First-principles data

GGA-PBEsol predicts that TaMg₂N₃ in C2/c has a polycrystalline transverse sound velocity of 3.449 km/s and a θ_D from elastic constants of 498.0 K.

SevenNet-l3i5+D3(BJ) (machine-learned potential) gives Sr₄PSbICl in P1 a polycrystalline transverse sound velocity of 1.853 km/s and a θ_D from elastic constants of 189.8 K.

r²SCAN gives HgAg₂SiSeTe₃ in Cm a polycrystalline transverse sound velocity of 1.351 km/s and a θ_D from elastic constants of 145.5 K.

GGA-PBEsol gives VNa₂S₂F in C2/m a polycrystalline transverse sound velocity of 3.284 km/s and a θ_D from elastic constants of 434.1 K.

r²SCAN gives CuTa in P2₁/m a polycrystalline transverse sound velocity of 1.983 km/s and a θ_D from elastic constants of 271.1 K.

r²SCAN gives PtNiF₆ in R3̄ a polycrystalline transverse sound velocity of 2.243 km/s and a θ_D from elastic constants of 324.3 K.

GGA-PBEsol predicts that Al₄Fe₃Mn₂ in P3̄m1 has a polycrystalline transverse sound velocity of 3.434 km/s and a θ_D from elastic constants of 501.6 K.

r²SCAN gives half-Heusler PdTiGe a polycrystalline transverse sound velocity of 2.756 km/s and a θ_D from elastic constants of 355.9 K.